Simulation summary

wurtzite GaN, Ga-on-N antisite, charge 0, spin 1, about C3v symmetry, nucleus: Ga with 4 Ga at 2.22 to 2.31 Å, part of the defect and with the most spin
functional: hybrid DFT (HSE06)
remark: the isotropic part lacks core polarization
smallest-magnitude principal value of the ⁶⁹Ga hyperfine tensor: -27.7 MHz
intermediate-magnitude principal value of the ⁶⁹Ga hyperfine tensor: -27.7 MHz
⁶⁹Ga principal hyperfine coupling constant (largest in magnitude): -236 MHz

InGaZnO4 (indium gallium zinc oxide) in P2/m, Zn vacancy paired with a Mg atom occupying a Zn lattice site, Ga and Zn ordered in rows, charge -1, spin 1/2, about C1 symmetry, nucleus: Ga with 5 O at 1.87 to 2.15 Å, 1.89 Å from the atom with the most spin
functional: hybrid DFT (HSE06)
remark: this charge is never the stable one; the isotropic part lacks core polarization
smallest-magnitude principal value of the ⁶⁹Ga hyperfine tensor: -94.2 MHz
intermediate-magnitude principal value of the ⁶⁹Ga hyperfine tensor: -96.0 MHz
⁶⁹Ga principal hyperfine coupling constant (largest in magnitude): -98.3 MHz